Computed values

crystal; symmetry; case; functional; remark; result; experimental value
Ti3SnB4; P-6m2; -; r2SCAN; -; "density 5.69 g/cm^3; decomposition energy (negative if stable) 11 meV per atom; cohesive energy (E_coh) 6.18 eV per atom; electronic density of states at the Fermi level N(E_F) 0.27 per eV per atom"; -
HfNiOs2; P4/mmm; -; r2SCAN; -; heat of formation -0.20 eV per atom; -
rubidium calcium chloride; R-3c; -; DD-r²SCANH with spin-orbit coupling; -; theoretical band gap 8.79 eV; -
Eu2MgPBr3; P-3m1; -; r²SCAN+rVV10; the magnetic order is undecided; "maximum atomic magnetic moment μ_max 6.88 μ_B; volume magnetization μ_0M 0.00 T; magnetic energy difference ΔE = E_other − E_FM (lowest-energy other order) 0.0 meV per magnetic atom"; -
HgCdAsBr; P2/m; -; r²SCAN+rVV10; -; "density 6.62 g/cm^3; decomposition energy (negative if stable) 27 meV per atom; cohesive energy (E_coh) 2.07 eV per atom"; -
LaPdIn; P-62m; -; r2SCAN; -; heat of formation -0.89 eV per atom; -
Li4FePd5; P4/mmm; -; r2SCAN; -; net magnetization 0.00 μ_B/atom; -
sodium hexatitanate; C2/m; -; r2SCAN; -; "density 3.51 g/cm^3; decomposition energy (negative if stable) -2 meV per atom; cohesive energy (E_coh) 6.36 eV per atom"; -
BiSiS3; P21/c; -; r²SCAN+rVV10; -; heat of formation -0.56 eV per atom; -
CsCrICl2; I4/mcm; -; r2SCAN; -; net magnetization 0.80 μ_B/atom; -
HgPd4Te3; Imm2; -; r2SCAN; -; heat of formation -0.33 eV per atom; -
La2Cr2O3Se2; I4/mmm; double counting: following, kelvin: 600; PBEsol+DMFT at 600 K, paramagnetic; -; "DMFT bandgap E_g in the PM phase 0.3 eV; DMFT long-time local moment along one axis in the paramagnetic state, maximum over sites 3.8 μ_B; max. local √⟨m_z²⟩ (DMFT) 3.88 μ_B"; -
NaAlSiS4; I-4; -; HSE06; -; theoretical band gap 5.11 eV; -
Na2CdH4; Fddd; -; r2SCAN; -; net magnetization 0.00 μ_B/atom; -
LiNiFe2O4; P-1; -; r²SCAN+U; -; "maximum atomic magnetic moment μ_max 3.99 μ_B; volume magnetization μ_0M 1.08 T; magnetic energy difference ΔE = E_other − E_FM (lowest-energy other order) -49 meV per magnetic atom"; -
Rb2GeBr4; I4/mmm; -; r2SCAN; -; heat of formation -1.40 eV per atom; -
InCrSe2; Fd-3m; -; r2SCAN; -; "maximum atomic magnetic moment μ_max 3.40 μ_B; volume magnetization μ_0M 0.00 T; magnitude of the spin polarisation of the Fermi-level density of states 0.0 %; magnetic energy difference ΔE = E_other − E_FM (lowest-energy other order) -28 meV per magnetic atom"; -
CaCo2Zn3; P6/mmm; -; PBE; -; "maximum atomic magnetic moment μ_max 1.00 μ_B; volume magnetization μ_0M 0.00 T; magnitude of the spin polarisation of the Fermi-level density of states 0.0 %; magnetic energy difference ΔE = E_other − E_FM (lowest-energy other order) -20 meV per magnetic atom"; -
high-temperature cubic rubidium perchlorate; -; -; G0W0@r²SCAN; -; offset of the lowest direct bandgap above the fundamental bandgap in one-shot GW before excitonic corrections 0.00 eV; -
MgRuBr4; Fdd2; -; r²SCAN+rVV10; -; net magnetization 0.00 μ_B/atom; -
MoRuB4; Pmmn; -; r2SCAN; -; heat of formation -0.36 eV per atom; -
B-tantalum pentoxide; -; -; HSE06; -; theoretical band gap 4.70 eV; Ta2O5 (phase not stated): band gap = 4.2 eV (300 K)
NaIn2; Imma; -; r2SCAN; -; volume 27.2 Å³ per atom; -
CrOF2; I41/amd; -; r²SCAN+U; -; heat of formation -2.41 eV per atom; -
Cs2HgF4; I4/mmm; -; r²SCAN+rVV10; -; "density 5.91 g/cm^3; decomposition energy (negative if stable) -5 meV per atom; cohesive energy (E_coh) 3.29 eV per atom"; -
RbFe(CO3)2; P-421m; -; r2SCAN; -; volume 15.1 Å³ per atom; -
S2OCl6; P1; -; r²SCAN+D4; -; volume 28.8 Å³ per atom; -
Li7Nd2Te6; R3m; -; r2SCAN; 4f moments left out; net magnetization 0.00 μ_B/atom; -
Sr2PtTiO6; I4/m; -; HSE06; -; volume 12.0 Å³ per atom; -
Mn3Pt4; I4/mmm; -; PBE; -; "density 15.22 g/cm^3; decomposition energy (negative if stable) 12 meV per atom; cohesive energy (E_coh) 5.26 eV per atom; electronic density of states at the Fermi level N(E_F) 0.46 per eV per atom"; -
SrMnTeO6; P312; -; r²SCAN+U; -; "maximum atomic magnetic moment μ_max 2.62 μ_B; volume magnetization μ_0M 0.00 T; magnetic energy difference ΔE = E_other − E_FM (lowest-energy other order) -1 meV per magnetic atom"; -
NaTm2AgTe4; C2/m; -; HSEsol; 4f moments left out; net magnetization 0.00 μ_B/atom; -